DFT results

| Formula | Symmetry | System | Functional | Result | experimental value |
|---|---|---|---|---|---|
| In1 Se1 | Pnnm, #58 | lattice fixed to that of InS | GGA-PBEsol | softest optical mode frequency at q = 0 (negative if unstable) 26.90 cm⁻¹ | - |
| Mg2 O4 Si1 | P-3m1, #164 | (10-10) plane strained biaxially by -3% | PET-OMat-S+D3(BJ) (machine-learned potential) | softest optical mode frequency at q = 0 (negative if unstable) 141.1 cm⁻¹ | - |
| Si2 Tc2 Th1 | I4/mmm, #139 | (001) plane strained biaxially by +1.6% | SevenNet-l3i5 (machine-learned potential) | softest optical mode frequency at q = 0 (negative if unstable) 57.09 cm⁻¹ | - |
| Ge3Si5 | Cmm2 | at 6 GPa | optB88-vdW | softest optical mode frequency at q = 0 (negative if unstable) 84.42 cm⁻¹ | - |
| ordered CdS0.5Te0.5 | P-4m2, #115 | - | WC | softest optical mode frequency at q = 0 (negative if unstable) 39.06 cm⁻¹ | - |
| Ag1 Ba2 Sb1 | Fm-3m, #225 | (001) in-plane biaxial strain of +3%, no out-of-plane cell relaxation | SevenNet-l3i5 (machine-learned potential) | softest optical mode frequency at q = 0 (negative if unstable) 48.08 cm⁻¹ | - |
| Al1 Co1 Ir1 Ti1 | P4mm, #99 | - | SevenNet-0 (machine-learned potential) | softest optical mode frequency at q = 0 (negative if unstable) 122.0 cm⁻¹ | - |
| rhombohedral LaGaO3 | R-3c, #167 | (0001) plane strained biaxially by +1.5% | GGA-PBE | softest optical mode frequency at q = 0 (negative if unstable) 40.82 cm⁻¹ | - |
| Mg2Co3O5 | I-4m2 | - | rigid-ion Morse (force field) | softest optical mode frequency at q = 0 (negative if unstable) 98.45 cm⁻¹ | - |
| anhydrite (CaSO4) | Cmcm | -1.5% biaxial strain in the (010) plane | GGA-PBEsol | softest optical mode frequency at q = 0 (negative if unstable) 53.61 cm⁻¹; relative permittivity εr (electronic contribution, averaged over directions) 2.773; zero-frequency electronic refractive index (directional average) 1.665 | unstrained CaSO4 (Cmcm): refractive index = 1.59 (pigment); unstrained CaSO4 (anhydrite, Cmcm): electronic permittivity = 2.5 (polycrystal, optical frequencies) |
| hcp Ag | - | (0001) plane strained biaxially by -1% | SCC-DFTB (tight binding) | softest optical mode frequency at q = 0 (negative if unstable) 38.78 cm⁻¹ | - |
| Sb1 Sn1 | P6/mmm, #191 | under 6 GPa pressure | r²SCAN | softest optical mode frequency at q = 0 (negative if unstable) 29.27 cm⁻¹ | - |